{"formula": "diffusion of the interstitial N along the (113) twin boundary in C54 TiSi2", "case": "with a the shortest axis and c the longest", "xc": "RPBE", "remark": "not checked against measurements", "point-defect segregation energy from bulk TiSi2 (negative if exothermic) [eV]": -1.74}
{"formula": "hydroxylated monoclinic ZrO2(-111) surface (4.5 bridging OH/nm²)", "case": "surface O atom (bonded to H and Zr, and to Zr of the adsorbate; 0.2 Å above the adsorbate-free surface's top heavy atom) beside the adsorbed product of the step (O)2Zr(NEtMe)2* + H2O → (O)2Zr(NEtMe)(OH)* + HNEtMe (earlier: Zr(NEtMe)4 binds at O-H and loses NEtMe as HNEtMe, then the grafted group loses NEtMe as HNEtMe to another O-H), adsorbed at an areal density of 0.75/nm²", "xc": "r²SCAN ΔSCF on r²SCAN+rVV10 geometries", "remark": "its lab check passed, but had no case like this; the product may have lower forms", "O 1s binding energy (referenced to the vacuum level of the adsorbate-free surface, calibrated to one measured line) [eV]": 536.13, "O 1s core-level shift with respect to the substrate line [eV]": 1.46, "initial-state term of ΔE_B(O 1s) relative to the substrate line [eV]": 0.49, "screening component of the substrate-referenced oxygen 1s binding-energy shift [eV]": 0.97}
{"formula": "amorphous HfO2 on amorphous InGaZn4O7", "case": "O atom (bonded to 1 H at 0.98 Å, 2 Zn at 1.96 to 2.05 Å and 1 Hf at 2.31 Å; bonded to the added H; 0.8 Å into the amorphous InGaZn4O7 from the interface) at an O vacancy with added 2 H (charge +4; 0.5 Å into the amorphous InGaZn4O7 from the interface) in a stack", "xc": "r²SCAN ΔSCF on HSE06 geometries", "remark": "atoms' shifts narrowly missed their lab check; one small model of the interface; includes a wider rearrangement of the stack; an unsure alignment; atoms move off their sites; the passivant doesn't stay bonded at the defect; the defect has rebonded away from its first site", "O 1s binding energy shift relative to the average inside the defect-free amorphous InGaZn4O7 [eV]": 2.20}
{"formula": "baddeleyite-type HfO2", "case": "titanium-on-hafnium substitution complexed with a vacant oxygen site (Ti_Hf–Va_O), O site with 3 Hf ligands, mean bond length 2.08 Å, net spin moment 0 μB when the charge is +2 and 1 μB when it is +1", "xc": "HSE06", "(+1/+2) double donor level above the valence band [eV]": 3.09, "(+1/+2) double donor level below the conduction band [eV]": 2.63}
{"formula": "2H-MoSe2 (P63/mmc) with Sn on 4.17% of the Mo sites (6.7×10²⁰ cm⁻³)", "case": "bulk layered crystal, periodic array of neutral dopants, at the undoped r2SCAN+rVV10 lattice, no spin-orbit coupling", "xc": "TASK on r²SCAN+rVV10 geometries", "remark": "not checked against measurements", "lowest majority-spin CBM sublevel shift (doped minus undoped) [eV]": -0.384, "spectral weight of the lowest sublevel of the split conduction band edge (majority spin) [%]": 9, "majority-spin energy shift due to doping of the second-lowest-lying level of the split conduction band bottom [eV]": -0.183, "spectral weight of the second-lowest level into which the conduction band edge splits, majority spin [%]": 12, "doping-induced energy shift of the 3rd-lowest sublevel of the split conduction band edge, majority spin [eV]": -0.105, "share of spectral weight in the third-lowest sublevel of the split CBM, majority spin [%]": 37}
{"formula": "amorphous phase of In-Ga-Zn-O with 3:1:2 cation stoichiometry", "case": "O atom (bonded to 2 In and 2 Zn; 3.04 Å from the defect) at an O vacancy holding one H (charge -1; as H on metal; the missing O was bonded to 1 In, 1 Ga and 2 Zn; nearest metals Ga at 2.0 Å, Zn at 2.1 Å, Zn at 2.1 Å, In at 2.5 Å and Ga at 3.3 Å)", "xc": "HSE06 on r²SCAN geometries", "remark": "such values missed their lab check; a learned potential made the glass; it may ionize in a larger cell; metals trap two of the electrons, and in HSE06 such forms are almost never as stable as charge +1", "¹⁷O quadrupole coupling C_Q (eQV_zz/h) [MHz]": -1.69}
{"formula": "Y2O3 in non-crystalline form", "case": "one triplet O2 molecule, at the saddle point for passage through one cell's bottleneck, whose centre lies 1.78 Å from the closest atom of the undistorted glass network, closest approach 2.12 Å between O and O", "xc": "r²SCAN+rVV10", "remark": "a learned potential made the glass; bonds of the glass change; the search can miss sites where the gas takes an electron or reacts; for the intact gas, which may also react with the glass; the gas reacts beyond the saddle; the gas is partly an ion, which semilocal DFT favours; some of the gas's spin passes to the glass; a lower path may be missing; the top is approximate, as no saddle converged", "atoms-in-molecules (AIM) net molecular charge [e]": -0.95, "proportion of the isolated molecule's spin that remains localised on it": 0.47, "guest molecule bond length [Å]": 1.380, "Δr_max of the host atoms [Å]": 1.22, "ΔE_strain of the amorphous host [eV]": 2.63}
{"formula": "MgO", "case": "zirconium-on-magnesium substitution (Zr_Mg), spin state with total moment 0 μB for defect charge +2 and 1 μB for defect charge +1", "xc": "HSE06 + one-dimensional multiphonon theory", "remark": "the carrier changes its orbital on the way; from an extrapolated curve; other routes probably dominate; such values missed their lab check badly, and real capture can be far faster", "σ_n (direct multiphonon, 300 K, q = +2) [cm²]": 1.1e-17, "σ_n (direct multiphonon, 150 K, q = +2) [cm²]": 2.2e-17, "σ_n (direct multiphonon, 450 K, q = +2) [cm²]": 7.3e-18, "nonradiative electron capture coefficient at 300 K, direct multiphonon emission, for a center initially in charge state +2 [cm³/s]": 2.1e-10, "E_σ for electron capture near 300 K, initial charge state q = +2 [eV]": -0.03}
{"formula": "fluorinated (110) surface of rutile SnO2 bearing 9.3 F atoms per nm²", "case": "reaction Sn* + 4 F* + 2 HI(g) → Sn vacancy + SnF2I2(g) + 2 HF(g) at a top Sn atom (originally bonded to 5 O and 1 F), cell area 1.29 nm²", "xc": "RPBE//r²SCAN+rVV10", "remark": "r2SCAN+rVV10 missed its lab check on which materials etch; sensitive to the slab's thickness", "energy of the overall reaction per atom removed [eV]": 1.32}
{"formula": "amorphous phase of In-Ga-Zn-O with 3:2:1 cation stoichiometry", "case": "In atom (bonded to 5 O; 3.27 Å from the defect) at an O vacancy (charge +2; the missing O was bonded to 1 In, 2 Ga and 1 Zn; nearest metals In at 2.3 Å, Zn at 2.4 Å, Ga at 2.6 Å, Ga at 2.7 Å and Ga at 3.1 Å)", "xc": "r²SCAN", "remark": "such values missed their lab check, which had only other elements; a learned potential made the glass", "¹¹⁵In quadrupolar coupling constant C_Q [MHz]": 288, "EFG asymmetry parameter η": 0.26}
{"formula": "Mo3Si", "sg": "No. 223", "case": "S trapped at a vacancy of Si, S coordinated by 12 Mo", "xc": "r²SCAN", "remark": "not checked against measurements", "binding energy of interstitial sulfur to the vacancy excluding ZPE (positive for attraction) [eV]": 6.86, "binding energy E_b between the vacancy and the S interstitial (zero-point vibrations included, positive if binding is favourable) [eV]": 6.90}
{"formula": "a single Au adatom at a close-packed step of Pt(100)", "xc": "transition-state theory on PBEsol with r²SCAN+rVV10's prefactor", "remark": "the same calculation in r2SCAN+rVV10 missed its lab check on barriers; the prefactor is assumed, and may be tenfold off", "interlayer mass-transport rate per path, exchange mechanism, downward, at 25 °C [s⁻¹]": 2.3e-11, "interlayer mass-transport rate per path, exchange mechanism, downward, at 100 °C [s⁻¹]": 9.5e-07, "interlayer mass-transport rate per path, exchange mechanism, downward, at 250 °C [s⁻¹]": 0.17, "interlayer mass-transport rate per path, exchange mechanism, downward, at 400 °C [s⁻¹]": 140}
{"formula": "clean 2×1-reconstructed Si(001) surface", "case": "band of the bend of SiH bonded to C and two Si (mixed with the antisymmetric Si-C stretch of C bonded to four Si; skeletal bend at C bonded to four Si; the lower in wavenumber of 2 such; one mode per cell) at the reacting site after the step SiH2Cl2(g) → SiHCl2* + H* (at the two atoms of one dimer (bare Si and bare C)), simulation cell of 2.4 nm²", "xc": "rev-vdW-DF2", "remark": "the product may have lower forms; less sure, as it couples to atoms that were held", "harmonic vibrational frequency [cm^-1]": 580}
{"formula": "Ru", "sg": "No. 194", "case": "Si-C pair (Si on Ru's site and interstitial C), supercell, N_sites = 96", "xc": "r²SCAN", "remark": "not checked against measurements; the interaction reaches far, so further shells and periodic images may matter", "E_bind for the most energetically favourable geometry found (positive if bound) [eV]": 0.133}
{"formula": "(001)-oriented polar orthorhombic Hf0.5Zr0.5O2 (space group Pca2_1) between short-circuited (110)-oriented molybdenum electrodes", "case": "thickness 8 cation planes, ordered alloy, bcc Mo electrodes strained onto the film, abrupt single-domain, P with respect to cubic fluorite, top interface with its first electrode layer replaced by W, P directed toward the top", "xc": "TASK on r²SCAN+rVV10 geometries", "remark": "not checked against measurements", "shift in the top-interface electron SBH from the unmodified interface's [eV]": 0.55}
{"formula": "O_i in amorphous In2O3", "case": "charge -2, as an oxide ion, with O bonded to In at 2.16 Å, In at 2.17 Å, In at 2.20 Å, In at 2.25 Å", "xc": "r²SCAN", "remark": "a learned potential made the glass", "highest harmonic vibrational frequency of the defect atoms (host fixed) [cm^-1]": 529, "Bader effective charge of that O [e]": -1.28}